Simulation summary

| crystal | system | functional | remark | result |
|---|---|---|---|---|
| In-Ga-Zn oxide (amorphous, 2:3:1 metal atomic ratio) | In atom (bonded to 5 O; 3.47 Å from the defect) at an O vacancy holding one H (charge -1; as H on metal; the missing O was bonded to 2 In and 1 Ga; nearest metals Ga at 1.8 Å, In at 2.2 Å, In at 2.2 Å, Ga at 3.4 Å and In at 3.5 Å) | DFT (r2SCAN) | such values missed their lab check, which had only other elements; a learned potential made the glass; it may ionize in a larger cell; metals trap two of the electrons, and in HSE06 such forms are almost never as stable as charge +1; includes a lasting rearrangement of the glass | indium-115 quadrupolar coupling C_Q -260 MHz; EFG tensor asymmetry 0.06 |
| Si(100)-(2×1)-H phase with all dimers doubly occupied as H–Si–Si–H | band of the Si-H stretch of SiH bonded to three Si (2 modes per cell) at the reacting site before the step Si-H* + HfI4 → Si-HfI3* + HI, 1.2 nm² cell | rev-vdW-DF2 | - | ⟨d⟩ of the stretching bonds 1.505 Å |
| multilayer WS₂ (N = 4, layer sequence AbA CaC AcA CaC) | sites lettered from the bottom, anions in capitals | optB86b-vdW | not checked against measurements | lattice const. (fixed to the 1L value) 3.168 Å; areal binding energy per interlayer interface 25.26 meV/Å²; potential step ΔV (upper minus lower vacuum) 57.6 mV; out-of-plane dipole moment per unit area P_2D (positive upward) 0.510 pC/m |
| CH₃NHCH₂CH₂N(CH₃)CH₃ on Ni/Si-terminated NiSi(111) | - | rev-vdW-DF2 | this method missed its lab check on binding energies | harmonic free energy of adsorption at 10 Pa and 200 °C -0.24 eV; harmonic free energy of adsorption at 10 Pa and 300 °C 0.07 eV; harmonic free energy of adsorption at 10 Pa and 400 °C 0.39 eV |
| anatase TiO2 with 4 Hf for Ti in 8 formula units | one quasi-random cell, stress-free, space group P21, the ideal anatase cell's axes a ≤ b, single domain at 0 K and fixed strain | r²SCAN+rVV10 with PBEsol's Born charges and ε∞ | this method missed its lab check; the cell is polar, so this may be a frozen ferroelectric's response | average static permittivity ⟨ε_s⟩ 45.7; static relative permittivity along the a axis 58.0; b-axis static k value 58.0; c-axis static κ 21.0 |
| tetragonal (P42/nmc) HfO2 with N on 3.12% of the anion sites and compensating vacancies on 1.56% of the O sites | clamped to the polar phase's (111) plane at -2% biaxial strain, in its own lowest orientation, Hf32O61N2 cell | r²SCAN+rVV10 | the tetragonal cell is distorted, and is tetragonal only on average | CN_eff(Hf) 6.5; mean Hf bond length 2.129 Å; CN_eff(O) 3.3; mean O bond length 2.130 Å; CN_eff(N) 3.8; mean N bond length 2.144 Å |
| gas-phase reaction ZnCl2(CO) → ZnCl2 + CO | - | ωB97M(2)//PBE0-D3(BJ) | not checked against measurements | bond dissociation enthalpy at 298 K 15.3 kJ mol⁻¹ |
| a Si dangling bond (backed by two Si and one O) near the interface of SiO2 on Si(001) (model 3) | 0.8 Å into the Si from interface 2 | hybrid DFT (HSE06) | one site in one model; this method failed its lab check | optical (vertical) transition level ε_opt(+1→0) above the valence band edge of Si 0.84 eV; Franck-Condon relaxation energy in charge state 0 after the vertical transition from +1 0.29 eV; optical (vertical) transition level ε_opt(0→+1) above the valence band edge of Si 0.06 eV; Franck-Condon relaxation energy in charge state +1 after the vertical transition from 0 0.49 eV; ΔQ (+1/0) 3.0 amu^½ Å |